In2PN (P-4m2, no. 115)
functional: DFT-PBE
highest Gamma-point phonon wavenumber of the calculated cell: 430.9 cm^-1
enthalpy of mixing ΔH_mix from the F-43m end members InP and InN: 142.0 meV per atom

TiGePTe2 (R3m)
functional: r²SCAN+D3(BJ)-ATM
ΔE_f: -0.4 eV per atom

AlBN2 (P3m1, no. 156), (11-20) facet, 8.6 Å film
functional: DFT-PBEsol
ionization potential: 5.2 eV

NbVC (P3m1, no. 156), neutral carbon vacancy, 27-atom cell, from the pure elements
functional: DFT-PBEsol
energy of formation: 2.6 eV

monoclinic NaOH, (010) facet, 8.4 Å film
functional: DFT-PBEsol
surface energy γ: 0.4 J/m²

CoNiRu (Imm2, no. 44), (010) facet, 7.1 Å film
functional: DFT (LDA)
WF: 5.1 eV

InGaAl2O6 (R32)
functional: SevenNet-0 (machine-learned potential)
modulus of rigidity (Hill average): 74.82 GPa
E_Hill: 199.2 GPa
stiffness matrix element C11: 323.3 GPa
stiffness matrix element C12: 172.9 GPa
stiffness matrix element C13: 119.8 GPa
stiffness matrix element C33: 308.8 GPa

InAl5PAs5 (Cm, no. 8), neutral arsenic vacancy (site 5 of 5), 36-atom cell
functional: DFT-r2SCAN
calculated largest spacing between adjacent energy levels near the Fermi level: 0.521 eV
calculated energy separation between the highest filled and lowest empty states: 0.309 eV

ordered HgS0.5Se0.5 (P3m1, no. 156)
functional: DFT-PBEsol
unit cell dimension a: 4.251 Å
c: 20.89 Å

Si3GeSn2 (Imm2, no. 44), (100) facet, 4.2 Å film, hydrogen-capped
functional: DFT-HSE06
electron affinity (EA): 3.2 eV

H4MgZnO4 (C2/m), Cu substituting for Mg, 1 in 4
functional: PBE+D3(BJ)
unit cell dimension a: 10.74 Å
b lattice parameter: 3.208 Å
c: 5.483 Å
average nearest-neighbor distance at the 6-coordinate dopant site: 2.133 Å
ΔV/V (per-atom volumes): -0.363 %

ordered MoS0.5Se1.5 (P3m1, no. 156), neutral selenium-on-molybdenum antisite defect (next to 6 Se), 24-atom cell
functional: r²SCAN+D3(BJ)
average nearest-neighbor outward relaxation at the defect site: 0.093 Å
largest host-atom relaxation distance: 0.220 Å

ordered Al0.625Ga0.375N (Cm, no. 8)
functional: DFT-PBE
ρ: 4.284 g/cm^3
mean nearest-neighbour distance: 1.913 Å
unit cell dimension a: 10.94 Å
b lattice parameter: 6.322 Å
c: 5.113 Å
cell angle beta (conventional cell): 90.04 deg

Mg2SnSiN4 (I-4, no. 82), substitutional gallium on the silicon site, under +3% of biaxial strain in the (001) plane, 1 in 4
functional: DFT-PBEsol
energy of substitution: 4.1 eV

zinc-blende AlP (F-43m, no. 216), (110) facet, 11.7 Å film
functional: DFT-PBE
calculated VBM–CBM gap: 1.3 eV
measured: bulk AlP (F-43m): band gap = 2.45 eV (300 K, indirect)

HfSnO4 (Cmmm), (100) surface, 6.8 Å film
functional: CHGNet 0.3.0 (machine-learned potential)
surface energy γ: 0.7 J/m²

HfZrSi2O8 (I-4m2, no. 119)
functional: DFT-r2SCAN
volume: 11 Å^3/atom

Ga3AlP2As2 (Cm), (010) surface, 8.0 Å film
functional: DFT-PBE
mean nearest-neighbour distance: 2.387 Å
vertical distance between the film's topmost and bottommost nuclei: 6.671 Å
smallest interatomic separation: 2.350 Å

dhcp Au, (0001) facet, 7.2 Å film
functional: DFT-PBE
average DOS within approximately ±0.2 eV of the Fermi level: 0.305 states/eV per atom

TaC (P63mc, no. 186), substitutional nitrogen on the carbon site (site 1 of 2), 1 in 16
functional: DFT-r2SCAN
unit cell dimension a: 3.407 Å
c: 11.06 Å
average nearest-neighbor distance at the 4-coordinate dopant site: 2.060 Å
ΔV/V (per-atom volumes): -0.389 %

PdNi (Pmmn), (001) surface, 16.2 Å film
functional: DFT-PBE
WF: 4.6 eV

BaPbTi2O6 (I4mm)
functional: DFT-PBE
ΔE_f: -2.7 eV per atom

ordered In0.5Al0.5P (P-4m2, no. 115), (100) facet, 10.0 Å film
functional: HSE06@PBE
electron affinity (EA): 4.1 eV

Ge2SnSiO8 (P1, no. 1), neutral silicon-on-germanium antisite defect (site 1 of 2), 36-atom cell
functional: DFT-PBEsol
average nearest-neighbor outward relaxation at the defect site: -0.126 Å
largest host-atom relaxation distance: 0.175 Å